TaSi2 (tantalum disilicide) (P6222), Pt_Ta, rich limits set by the pure elements or spontaneous vacancies, ignoring other compounds by PBEsol on r2SCAN geometries (remark: not checked against measurements) -> dissolution energy of Pt from bulk Pt (Ta-rich) 1.81 eV, dissolution energy of Pt from bulk Pt (Si-rich) 0.06 eV
amorphous InGaZnO4 of low density (4.75 g/cm³), O atom (bonded to 2 Ga and 1 Zn; 2.88 Å from the defect) at interstitial H (charge -1; as a hydroxyl; nearest metals Zn at 2.6 Å, Zn at 2.6 Å, In at 2.7 Å, Ga at 2.8 Å and Ga at 3.1 Å) by HSE06 on r2SCAN geometries (remark: such values missed their lab check; a learned potential made the glass; metals trap two of the electrons, and in HSE06 such forms are almost never as stable as charge +1) -> ¹⁷O quadrupolar coupling constant C_Q -4.89 MHz
two-atom system of uncharged Ar and Co in free space, lowest electronic state found, head-on collision, by centre-of-mass energy by scalar-relativistic LDA (remark: not checked against measurements) -> minimum internuclear distance at a collision energy of 1000 eV 0.4873 Å, minimum internuclear distance at a collision energy of 3000 eV 0.3265 Å
reaction NH3* + I* → NH2* + HI* on the Cu(111) surface by harmonic transition-state theory on r2SCAN+rVV10//rev-vdW-DF2 (remark: the same calculation in rev-vdW-DF2 missed its lab check on barriers; only an estimate, as no saddle converged) -> log10 of the site-normalized forward rate constant in s⁻¹ at unit coverages, 200 °C -10.5, log10 of the site-normalized forward rate constant in s⁻¹ at unit coverages, 300 °C -6.4, log10 of the site-normalized forward rate constant in s⁻¹ at unit coverages, 400 °C -3.6, log10 of the backward rate constant in site⁻¹ s⁻¹ at 300 °C and unit coverages 12.3
a-In–Ga–Zn–O with cation ratio In:Ga:Zn = 4:2:3, O atom (neighbours Zn at 1.88 Å (which has 4 O), In at 2.05 Å (4 O), In at 2.17 Å (6 O); 2.76 Å from the defect) at interstitial H (charge -1; as H on metal; nearest metals In at 2.0 Å, In at 2.0 Å, In at 2.3 Å, Zn at 3.0 Å and Zn at 3.0 Å) by LAK ΔSCF on r2SCAN geometries (remark: not checked against measurements; a learned potential made the glass; usually not the lowest form at this charge; includes a lasting rearrangement of the glass; without the cell's charged background, about 0.2 eV higher per unit of positive charge) -> ΔBE(O 1s) relative to the O mean in the defect-free film -0.83 eV
monoclinic HfO2 (P21/c), Li on Hf's site, net spin 3 μB at charge +2 and 2 μB at charge +1 by r²SCAN (remark: the same atoms are lower as another defect; the spin is unsure; one charge would lose its carrier to a band; depends on the cell's size; the host also self-traps holes; from an extrapolated curve; such barriers missed their lab check, and real ones can be far lower) -> hole capture barrier from Marcus theory (initial charge state +1) 0.20 eV
gas-phase reaction AlMe3 + H2S → AlMe2(SH) + CH4 by ωB97M-V//PBE0-D3(BJ) (remark: not checked against measurements; the barrier from the reactants' complex may be much higher) -> one-step barrier height in enthalpy at 298 K with respect to the free reactants 22.0 kJ/mol, one-step Gibbs activation energy at 298 K and 1 bar with respect to the free reactants 67 kJ/mol, one-step Gibbs activation energy at 500 K and 1 bar with respect to the free reactants 97 kJ/mol, one-step Gibbs activation energy at 700 K and 1 bar with respect to the free reactants 126 kJ/mol
α-cristobalite SiO2(101) with 4.9 single silanols per nm², Ga atom (bonded to O of the surface) of reacted GaMe (split into GaHO (with OH from the slab, with no bond to the surface) and CH3 (on Si)), coverage 0.61 per nm² by HSE06 ΔSCF on r2SCAN+rVV10 geometries (remark: its lab check passed, but had no case like this; its calibration, in a metal, may not carry over; other products may be lower) -> Ga 2p3/2 core ionization energy (relative to the vacuum level of the surface with no adsorbate, calibrated using one experimental peak) 1124.06 eV
an O vacancy near the interface of amorphous HfO2 on amorphous SiO2, 0.8 Å into the amorphous SiO2 from interface 1, total charge +1, reaction: H in the O vacancy → the vacancy + H on a nearby anion by HISS + transition-state theory with a kT/h prefactor (remark: one path at one site in one model; not checked against measurements) -> log10 of the forward rate constant (s⁻¹) from the ZPE-corrected barrier at 125 °C -2.0, log10 of the forward rate constant (s⁻¹) from the ZPE-corrected barrier at 400 °C 4.3, decadic logarithm of the ZPVE-corrected rate constant of the reverse reaction in s⁻¹ at 125 °C -9.5, decadic logarithm of the ZPVE-corrected rate constant of the reverse reaction in s⁻¹ at 400 °C -0.1
gaseous AlFCl, name: chlorofluoroaluminium by ωB97X-D3(BJ) -> zero-point vibrational energy 0.096 eV
Sr-Si co-doped wurtzite GaN with 4.17% Sr and 4.17% Si on the cation sites, stress-free, one quasi-random Ga44Sr2Si2N48 cell by HSE06 (remark: not checked against measurements) -> longitudinal acoustic velocity along c (open circuit) 7.97 km s⁻¹
the gas-phase dissociative ionization e⁻ + WO(OMe) → WO⁺ + OCH3 + 2 e⁻ by PBE0-D3(BJ)//ωB97X-D3(BJ) (remark: not checked against measurements) -> thermochemical threshold at 0 K 12.24 eV